Calculated properties

According to DFT-PBE, K2NaSbS3 in #9 has a volume of 29.0 Å³/atom.